Compound, Method, Remark, Result
amorphous Sn51In41W8 oxide, r2SCAN+rVV10, a learned potential made the glass; this method failed its lab check; its conductivities tend to be low, Allen-Feldman thermal conductivity at 100 K 0.409 W m⁻¹ K⁻¹; Allen-Feldman thermal conductivity at 150 K 0.538 W m⁻¹ K⁻¹; Allen-Feldman thermal conductivity at 200 K 0.629 W m⁻¹ K⁻¹; Allen-Feldman thermal conductivity at 250 K 0.694 W m⁻¹ K⁻¹; Allen-Feldman thermal conductivity at 400 K 0.795 W m⁻¹ K⁻¹; Allen-Feldman thermal conductivity at 500 K 0.826 W m⁻¹ K⁻¹
non-crystalline 80.2SnO2–19.8Al2O3 (mol%), r2SCAN+rVV10, a learned potential made the glass; this method failed its lab check; its conductivities tend to be low, Allen-Feldman thermal conductivity at 100 K 0.420 W m⁻¹ K⁻¹; Allen-Feldman thermal conductivity at 150 K 0.596 W m⁻¹ K⁻¹; Allen-Feldman thermal conductivity at 200 K 0.726 W m⁻¹ K⁻¹; Allen-Feldman thermal conductivity at 250 K 0.821 W m⁻¹ K⁻¹; Allen-Feldman thermal conductivity at 400 K 0.976 W m⁻¹ K⁻¹; Allen-Feldman thermal conductivity at 500 K 1.02 W m⁻¹ K⁻¹
non-crystalline Zr0.67Y0.26Si0.07O1.014N0.571, r2SCAN+rVV10, a learned potential made the glass; this method failed its lab check; its conductivities tend to be low, Allen-Feldman thermal conductivity at 100 K 0.477 W m⁻¹ K⁻¹; Allen-Feldman thermal conductivity at 150 K 0.662 W m⁻¹ K⁻¹; Allen-Feldman thermal conductivity at 200 K 0.792 W m⁻¹ K⁻¹; Allen-Feldman thermal conductivity at 250 K 0.882 W m⁻¹ K⁻¹; Allen-Feldman thermal conductivity at 400 K 1.02 W m⁻¹ K⁻¹; Allen-Feldman thermal conductivity at 500 K 1.06 W m⁻¹ K⁻¹
non-crystalline 61.3Ta2O5–24.2BaO–14.5GeO2 (mol%), r2SCAN+rVV10, a learned potential made the glass; this method failed its lab check; its conductivities tend to be low, Allen-Feldman thermal conductivity at 600 K 0.704 W m⁻¹ K⁻¹
non-crystalline 65.8SiO2–18.4Y2O3–8.2K2O–7.6CaO (mol%), r2SCAN+rVV10, a learned potential made the glass; this method failed its lab check; its conductivities tend to be low, Allen-Feldman thermal conductivity at 100 K 0.385 W m⁻¹ K⁻¹; Allen-Feldman thermal conductivity at 150 K 0.499 W m⁻¹ K⁻¹; Allen-Feldman thermal conductivity at 200 K 0.572 W m⁻¹ K⁻¹; Allen-Feldman thermal conductivity at 250 K 0.624 W m⁻¹ K⁻¹; Allen-Feldman thermal conductivity at 400 K 0.714 W m⁻¹ K⁻¹; Allen-Feldman thermal conductivity at 500 K 0.746 W m⁻¹ K⁻¹
non-crystalline As9Se91, r2SCAN+rVV10, a learned potential made the glass; this method failed its lab check; its conductivities tend to be low, Allen-Feldman thermal conductivity at 600 K 0.131 W m⁻¹ K⁻¹
non-crystalline C95H5 (mass density 3.389 g cm⁻³), r2SCAN+rVV10, a learned potential made the glass; the glass is under strong stress; this method failed its lab check; its conductivities tend to be low, Allen-Feldman thermal conductivity at 100 K 0.485 W m⁻¹ K⁻¹; Allen-Feldman thermal conductivity at 150 K 1.02 W m⁻¹ K⁻¹; Allen-Feldman thermal conductivity at 200 K 1.59 W m⁻¹ K⁻¹; Allen-Feldman thermal conductivity at 250 K 2.13 W m⁻¹ K⁻¹; Allen-Feldman thermal conductivity at 400 K 3.37 W m⁻¹ K⁻¹; Allen-Feldman thermal conductivity at 500 K 3.89 W m⁻¹ K⁻¹
non-crystalline 61TiO2–31HfO2–8PbO (mol%), r2SCAN+rVV10, a learned potential made the glass; this method failed its lab check; its conductivities tend to be low, Allen-Feldman thermal conductivity at 600 K 1.08 W m⁻¹ K⁻¹
non-crystalline Si0.87Ba0.13O0.66N0.807, r2SCAN+rVV10, a learned potential made the glass; this method failed its lab check; its conductivities tend to be low, Allen-Feldman thermal conductivity at 100 K 0.359 W m⁻¹ K⁻¹; Allen-Feldman thermal conductivity at 150 K 0.555 W m⁻¹ K⁻¹; Allen-Feldman thermal conductivity at 200 K 0.702 W m⁻¹ K⁻¹; Allen-Feldman thermal conductivity at 250 K 0.812 W m⁻¹ K⁻¹; Allen-Feldman thermal conductivity at 400 K 1.01 W m⁻¹ K⁻¹; Allen-Feldman thermal conductivity at 500 K 1.08 W m⁻¹ K⁻¹
amorphous In42Si30Mg14Zn14 oxide, r2SCAN+rVV10, a learned potential made the glass; this method failed its lab check; its conductivities tend to be low, Allen-Feldman thermal conductivity at 100 K 0.384 W m⁻¹ K⁻¹; Allen-Feldman thermal conductivity at 150 K 0.504 W m⁻¹ K⁻¹; Allen-Feldman thermal conductivity at 200 K 0.584 W m⁻¹ K⁻¹; Allen-Feldman thermal conductivity at 250 K 0.640 W m⁻¹ K⁻¹; Allen-Feldman thermal conductivity at 400 K 0.730 W m⁻¹ K⁻¹; Allen-Feldman thermal conductivity at 500 K 0.759 W m⁻¹ K⁻¹
amorphous Hf79Y21 oxynitride with 8% N, r2SCAN+rVV10, a learned potential made the glass; this method failed its lab check; its conductivities tend to be low, Allen-Feldman thermal conductivity at 100 K 0.430 W m⁻¹ K⁻¹; Allen-Feldman thermal conductivity at 150 K 0.589 W m⁻¹ K⁻¹; Allen-Feldman thermal conductivity at 200 K 0.708 W m⁻¹ K⁻¹; Allen-Feldman thermal conductivity at 250 K 0.793 W m⁻¹ K⁻¹; Allen-Feldman thermal conductivity at 400 K 0.926 W m⁻¹ K⁻¹; Allen-Feldman thermal conductivity at 500 K 0.967 W m⁻¹ K⁻¹
non-crystalline 60.8SnO2–17Ga2O3–22.2MgO (mol%), r2SCAN+rVV10, a learned potential made the glass; this method failed its lab check; its conductivities tend to be low, Allen-Feldman thermal conductivity at 100 K 0.438 W m⁻¹ K⁻¹; Allen-Feldman thermal conductivity at 150 K 0.597 W m⁻¹ K⁻¹; Allen-Feldman thermal conductivity at 200 K 0.709 W m⁻¹ K⁻¹; Allen-Feldman thermal conductivity at 250 K 0.788 W m⁻¹ K⁻¹; Allen-Feldman thermal conductivity at 400 K 0.911 W m⁻¹ K⁻¹; Allen-Feldman thermal conductivity at 500 K 0.949 W m⁻¹ K⁻¹